crystal & space group & case & functional & remark & result \\
\hline
F⁻ attack on a Si(OH)F$_{2}$-OSiH$_{3}$ cluster representing SiO$_{2}$ with Si–O bond rupture in aqueous medium & - & associative alternative to the lowest reaction path identified, at 1 M etchant with 3 more explicit waters & DLPNO-CCSD(T)/CBS//B3LYP-D4 plus ωB97M-V/SMD solvation & this method missed its lab check; rough, as a constrained structure stands in for a saddle & Gibbs energy of activation at 25 °C taken as the largest increase from the reactants or any preceding minimum 88.2 kJ/mol \\
the gas-phase reaction AlMe2(GeH3) → AlMe2 + GeH3 & - & - & a collision-limit estimate on CCSD(T)//PBE0-D3(BJ) & not checked against measurements & log10 of an upper bound on the high-pressure rate constant in s⁻¹ at 200 °C -15.7; log10 of an upper bound on the high-pressure rate constant in s⁻¹ at 300 °C -10.1; log10 of an upper bound on the high-pressure rate constant in s⁻¹ at 400 °C -6.1 \\
amorphous multicomponent oxide with In, Ga and Zn cations in a mole ratio of 4:2:3 & - & In atom (bonded to 4 O at 1.97 to 2.14 Å), melt-quench model no. 5, without defects & r2SCAN with semicore states & such values missed their lab check, which had only other elements; a learned potential made the glass & ¹¹⁵In NQCC (C_Q) -367 MHz \\
gaseous P(NH2)3 & - & name: triaminophosphine & B2GP-PLYP-D3(BJ)//ωB97X-D3(BJ) & not checked against measurements & IE_v 8.38 eV; adiabatic ionisation potential (AIP) 7.43 eV \\
Ru & P6$_{3}$/mmc, no. 194 & Be replacing Ru at the peak of the γ-surface path for a 1/3[1-100] displacement on (0001) & PBEsol on r2SCAN geometries & not checked against measurements; the reference site may not be converged & segregation energy at the site closest to the fault plane (negative = bound) -0.464 eV \\
H-terminated GaN(0001)-(2×2) with N adatoms & - & neutral Be atom on Ga's site, 1.05 nm² slab cell & HSE06-D3(BJ)//r2SCAN+rVV10 & r2SCAN+rVV10 missed its lab check; includes a rearrangement of the surface; may include the trapping of the dopant's carrier; the polar slab has an unscreened field & segregation energy from the fifth atomic layer to the top atomic layer (a site that bears an adatom) (negative if favourable) -1.36 eV; total-energy difference E$_{3}$ − E$_{5}$ for segregation from the fifth to the third atomic layer -1.10 eV \\
gaseous TaCl4(OMe) & - & name: tetrachloro(methoxo)tantalum & ωB97M-V//ωB97X-D3(BJ) & not checked against measurements & IE_v 10.81 eV; adiabatic ionisation potential (AIP) 9.79 eV; E(neutral) − E(anion) with both at the neutral equilibrium geometry 1.43 eV; adiabatic electron affinity 2.27 eV; vertical electron detachment energy of the anion 2.58 eV \\
gaseous RuI2(CO)2 & - & name: dicarbonyldiiodoruthenium & binary-encounter-Bethe (BEB) theory on Hartree-Fock orbitals with an ωB97M-V threshold & not checked against measurements; Hartree-Fock's electronic state may differ from DFT's & electron-impact TICS at 70 eV 19.4 Å²; electron-impact TICS at 100 eV 18.5 Å²; electron-impact TICS at 200 eV 14.5 Å²; electron-impact TICS at 500 eV 8.50 Å²; electron-impact TICS at 1000 eV 5.16 Å² \\